Q: What does r²SCAN ΔSCF on r²SCAN+rVV10 geometries give for a surface Ru atom (bonded to 9 Ru, and to N of the adsorbate; 1.2 Å below the adsorbate-free surface's top heavy atom) beside intact adsorbed tBuNH2 on Ru(0001)-(2×2) with 0.25 ML of O in hcp sites (0.99 nm⁻² coverage) (remark: its lab check passed, but had no case like this)?
A: The core-level Ru 3d5/2 binding energy (from the Fermi level, calibrated to one measured line) is 279.68 eV, the core-level Ru 3d5/2 binding-energy shift (relative to the substrate's own line) is -0.31 eV, the initial-state part of the Ru 3d5/2 shift (relative to the substrate's own line) is -0.28 eV and the final-state (screening) part of the Ru 3d5/2 shift (relative to the substrate's own line) is -0.03 eV.